Calculated properties

Crystal & System & Theory & Remark & Result \\
\hline
gas-phase insertion WH2Cp2 + SiHCl → WH(SiH2Cl)Cp2 & - & PW6B95-D3(BJ)//ωB97X-D3(BJ) & the same calculation in ωB97M-V missed its lab check on activation energies & activation enthalpy at 298 K (from separated reactants, singlet path) -44.5 kJ/mol \\
gas-phase silylation Ni(CH2CHCH2)Cp + Si2Cl6 → Ni(SiCl3)Cp + SiCl3CH2CHCH2 & - & PW6B95-D3(BJ)//ωB97X-D3(BJ) & not checked against measurements; a far lower saddle may exist & activation enthalpy at 298 K (from separated reactants, triplet path) 83.3 kJ/mol \\
gas-phase abstraction Ir(acac)(cod) + CH3 → Ir(cyclo[CH2CH2CHCHCH2CHCHCH])(acac) + CH4 & acac: acetylacetonate, cod: 1,5-cyclooctadiene & PW6B95-D3(BJ)//ωB97X-D3(BJ) & the same calculation in ωB97M-V missed its lab check on activation energies & activation enthalpy at 298 K (from separated reactants, doublet path) 24.1 kJ/mol \\
the gas-phase abstraction Rh(EtCp)(chd) + CH3 → Rh(cyclo[C(CHCH3)CHCHCHCH])(chd) + CH4 & chd: 1,3-cyclohexadiene & PW6B95-D3(BJ)//ωB97X-D3(BJ) & the same calculation in ωB97M-V missed its lab check on activation energies & activation enthalpy at 298 K (from separated reactants, doublet path) 25.2 kJ/mol \\
metathesis reaction BH$_2$CH$_3$ + SiH$_4$ → BH$_3$ + SiH$_3$CH$_3$ in the gas phase & - & CCSD(T)//ωB97X-D3(BJ) & not checked against measurements & activation enthalpy at 298 K (from separated reactants, singlet path) 75.9 kJ/mol \\
silyl-transfer reaction Ti(CH$_3$)Cl$_3$ + SiH$_2$Cl$_2$ → Ti(SiHCl$_2$)Cl$_3$ + CH$_4$ in the gas phase & - & CCSD(T)//ωB97X-D3(BJ) & not checked against measurements; its basis overbinds saddles with such heavy atoms, so the barrier is probably too low & activation enthalpy at 298 K (from separated reactants, singlet path) 108.1 kJ/mol \\
protonolysis reaction NbCl$_4$I(g) + HI(g) → NbCl$_3$I$_2$(g) + HCl(g) & - & CCSD(T)//ωB97X-D3(BJ) & the same calculation in ωB97M-V missed its lab check on activation energies; its basis overbinds saddles with such heavy atoms, so the barrier is probably too low & activation enthalpy at 298 K (from separated reactants, singlet path) 20.9 kJ/mol \\
gas-phase protolysis MnCp2 + PH3 → Mn(PH2)Cp + CpH & - & r2SCAN-D4//ωB97X-D3(BJ) & the same calculation in ωB97M-V missed its lab check on activation energies; a ground state's spin is unsure & activation enthalpy at 298 K (from separated reactants, sextet path) 66.0 kJ/mol \\
gas-phase protonolysis SiH$_3$N(CH$_3$)$_2$ + H$_2$O$_2$ → SiH$_2$(N(CH$_3$)$_2$)(OOH) + H$_2$ & - & ωB97M-V//ωB97X-D3(BJ) & this method missed its lab check on activation energies & activation enthalpy at 298 K (from separated reactants, singlet path) 126.2 kJ/mol \\
protonolysis reaction Ta(CH$_3$)$_3$Cl$_2$(g) + CH$_3$CH$_2$OH(g) → Ta(CH$_3$CH$_2$O)(CH$_3$)$_2$Cl$_2$(g) + CH$_4$(g) & - & ωB97M-V//ωB97X-D3(BJ) & this method missed its lab check on activation energies & activation enthalpy at 298 K (from separated reactants, singlet path) 24.6 kJ/mol \\
gas-phase insertion reaction of SiF$_2$ with WOF$_4$ giving WO(SiF$_3$)F$_3$ & - & PBE0-D3(BJ)//ωB97X-D3(BJ) & the same calculation in ωB97M-V missed its lab check on activation energies & activation enthalpy at 298 K (from separated reactants, singlet path) -12.2 kJ/mol \\
silyl-transfer reaction SiH$_2$I$_2$ + Si$_2$Cl$_6$ → SiHI$_2$SiCl$_3$ + SiHCl$_3$ in the gas phase & - & r2SCAN-D4//ωB97X-D3(BJ) & not checked against measurements & activation enthalpy at 298 K (from separated reactants, singlet path) 257.5 kJ/mol \\
the gas-phase oxidative addition RuCl2(CO)2 + H2O → RuH(OH)Cl2(CO)2 & - & CCSD(T)//ωB97X-D3(BJ) & the same calculation in ωB97M-V missed its lab check on activation energies; its basis overbinds saddles with such heavy atoms, so the barrier is probably too low & activation enthalpy at 298 K (from separated reactants, singlet path) 112.5 kJ/mol \\
protonolysis reaction TiF$_2$I$_2$(g) + HF(g) → TiF$_3$I(g) + HI(g) & - & PBE0-D3(BJ)//ωB97X-D3(BJ) & the same calculation in ωB97M-V missed its lab check on activation energies & activation enthalpy at 298 K (from separated reactants, singlet path) 23.1 kJ/mol \\
gas-phase reaction CoCp(CO) + Si(OOH)(OSiH3)3 → CoH(OOSi(OSiH3)3)Cp(CO) & second reactant: a molecular model of a hydroperoxide; surface modeled: silica & PBE0-D3(BJ)//ωB97X-D3(BJ) & not checked against measurements & activation enthalpy at 298 K (from separated reactants, triplet path) 85.0 kJ/mol \\
gas-phase reaction Mo(MeCp)(CO)(NO) + Si(OH)(OSiH3)3 → MoH(OSi(OSiH3)3)(MeCp)(CO)(NO) & second reactant: a molecular model of a lone silanol; surface modeled: silica & ωB97M-V//ωB97X-D3(BJ) & not checked against measurements & activation enthalpy at 298 K (from separated reactants, singlet path) -31.5 kJ/mol \\
protonolysis reaction TaClF$_4$(g) + HCl(g) → TaCl$_2$F$_3$(g) + HF(g) & - & r2SCAN-D4//ωB97X-D3(BJ) & the same calculation in ωB97M-V missed its lab check on activation energies; the saddle lies below the separated products & activation enthalpy at 298 K (from separated reactants, singlet path) 6.1 kJ/mol \\
metathesis reaction Rh(CH$_2$CHCH$_2$)(CO)$_2$ + In(CH$_3$)$_3$ → Rh(CH$_3$)(CO)$_2$ + In(CH$_2$CHCH$_2$)(CH$_3$)$_2$ in the gas phase & - & PW6B95-D3(BJ)//ωB97X-D3(BJ) & not checked against measurements; the saddle lies below the separated products & activation enthalpy at 298 K (from separated reactants, singlet path) 40.6 kJ/mol \\
gas-phase reaction MoH2Cp2 + Si(NH2)4 → MoH2(NH2)Cp + Si(NH2)3(cyclo[CHCHCHCHCH]) & second reactant: a molecular model of an amino group; surface modeled: silicon nitride & ωB97M-V//ωB97X-D3(BJ) & not checked against measurements; the saddle lies below the separated products; another of the model's groups binds in the highest saddle, which may lie too low; a lower saddle may exist & activation enthalpy at 298 K (from separated reactants, singlet path) 243.9 kJ/mol \\
the gas-phase protolysis Zn(C2H5)2 + (CH3)3CNH2 → Zn((CH3)3CNH)(C2H5) + C2H6 & - & r2SCAN-D4//ωB97X-D3(BJ) & the same calculation in ωB97M-V missed its lab check on activation energies & activation enthalpy at 298 K (from separated reactants, singlet path) 72.9 kJ/mol \\
gas-phase protolysis Mo(CH2CHCH2)Cp(CO)2 + CH3CH(CH3)OH → Mo(CH3CH(CH3)O)Cp(CO)2 + CH3CHCH2 & - & PW6B95-D3(BJ)//ωB97X-D3(BJ) & the same calculation in ωB97M-V missed its lab check on activation energies & activation enthalpy at 298 K (from separated reactants, singlet path) 92.5 kJ/mol \\
the gas-phase protolysis HfF4 + PH3 → Hf(PH2)F3 + HF & - & PBE0-D3(BJ)//ωB97X-D3(BJ) & the same calculation in ωB97M-V missed its lab check on activation energies; the saddle lies below the separated products & activation enthalpy at 298 K (from separated reactants, singlet path) 124.4 kJ/mol \\
formation of SiHCl$_2$ and GeH$_3$Cl from SiHCl$_3$ and GeH$_3$ via gas-phase abstraction & - & PW6B95-D3(BJ)//ωB97X-D3(BJ) & the same calculation in ωB97M-V missed its lab check on activation energies & activation enthalpy at 298 K (from separated reactants, doublet path) 74.8 kJ/mol \\
the gas-phase abstraction Ni(tmeda)Cl2 + NH2 → Ni(CH3N(CH2)CH2CH2N(CH3)CH3)Cl2 + NH3 & tmeda: tetramethylethylenediamine & r2SCAN-D4//ωB97X-D3(BJ) (ωB97X-V for some structures) & the same calculation in ωB97M-V missed its lab check on activation energies; spin-contaminated & activation enthalpy at 298 K (from separated reactants, doublet path) -9.3 kJ/mol \\
ligand exchange between Ga(C$_2$H$_5$)$_3$ and SiH$_3$N(CH$_3$)$_2$ to give Ga(N(CH$_3$)$_2$)(C$_2$H$_5$)$_2$ and SiH$_3$CH$_2$CH$_3$ in the gas phase & - & ωB97M-V//ωB97X-D3(BJ) & not checked against measurements & activation enthalpy at 298 K (from separated reactants, singlet path) 48.0 kJ/mol \\
metathesis reaction MoI$_4$ + SiCl$_4$ → MoClI$_3$ + SiCl$_3$I in the gas phase & - & PW6B95-D3(BJ)//ωB97X-D3(BJ) & not checked against measurements & activation enthalpy at 298 K (from separated reactants, triplet path) 93.3 kJ/mol \\
silyl-transfer reaction MoBr$_4$ + SiH$_2$Cl$_2$ → Mo(SiHCl$_2$)Br$_3$ + HBr in the gas phase & - & PW6B95-D3(BJ)//ωB97X-D3(BJ) (ωB97X-V for some structures) & not checked against measurements & activation enthalpy at 298 K (from separated reactants, triplet path) 122.4 kJ/mol \\
gas-phase protolysis Cu(dmap)2 + CH3CH(CH3)OH → Cu(CH3CH(CH3)O)(dmap) + Hdmap & Hdmap: 1-dimethylamino-2-propanol, dmap: 1-dimethylamino-2-propoxide & r2SCAN-D4//ωB97X-D3(BJ) & the same calculation in ωB97M-V missed its lab check on activation energies; the saddle lies below the separated products & activation enthalpy at 298 K (from separated reactants, doublet path) -15.6 kJ/mol \\
the gas-phase protolysis TaBr5 + H2O2 → Ta(OOH)Br4 + HBr & - & ωB97M-V//ωB97X-D3(BJ) & this method missed its lab check on activation energies & activation enthalpy at 298 K (from separated reactants, singlet path) 11.1 kJ/mol \\
the gas-phase protolysis SiH(N(CH3)2)3 + CH3OH → SiH(N(CH3)2)2(OCH3) + HN(CH3)2 & - & PW6B95-D3(BJ)//ωB97X-D3(BJ) & the same calculation in ωB97M-V missed its lab check on activation energies & activation enthalpy at 298 K (from separated reactants, singlet path) 60.9 kJ/mol \\
oxidative addition reaction PtCl2(CO) + H2S → PtH(SH)Cl2(CO) in the gas phase & - & ωB97M-V//ωB97X-D3(BJ) & this method missed its lab check on activation energies; the saddle lies below the product & activation enthalpy at 298 K (from separated reactants, singlet path) -21.9 kJ/mol \\
gas-phase abstraction by OH from Ru(cymene)(chd), giving Ru(cyclo[C(CH(CH$_2$)(CH$_3$))CHCHC(CH$_3$)CHCH])(chd) and H$_2$O & chd: 1,3-cyclohexadiene, cymene: p-cymene & PW6B95-D3(BJ)//ωB97X-D3(BJ) & the same calculation in ωB97M-V missed its lab check on activation energies & activation enthalpy at 298 K (from separated reactants, doublet path) -13.6 kJ/mol \\